- SrCaNi$_4$Sn$_2$ (space group P-6m2), neutral strontium vacancy ($\mathrm{V_{Sr}}$), 32-atom cell: PBEsol density of states within about 0.4 eV of the Fermi level 0.675 states/eV per atom